Simulation summary

1. anatase (titanium(IV) oxide), Ni incorporated on the Ti sublattice, charge -2, spin 1, about D2d symmetry, nucleus: Ti with 6 O at 1.86 to 2.03 Å, 2.99 Å from the atom with the most spin, mean of 4 alike: HSE06 hybrid DFT (remark: hardly checked against measurements for such a metal) isotropic ⁴⁷Ti hyperfine coupling a 0.32 MHz, axial ⁴⁷Ti hyperfine coupling b (A∥ = a + 2b) -0.17 MHz